DFT results

1. Au2CdGeTe4 in Pmm2: r2SCAN volume 31.7 Å^3/atom
2. B6P5As in Cm: GFN1-xTB (tight binding) volume 12.2 Å^3/atom
3. PdAg2Cu3Sn6 in P3m1, uniaxial [0001] strain of +2%: PET-OMAD-S (machine-learned potential) volume 20.0 Å^3/atom
4. BaLiZnAl in R3m: SevenNet-0 (machine-learned potential) volume 26.0 Å^3/atom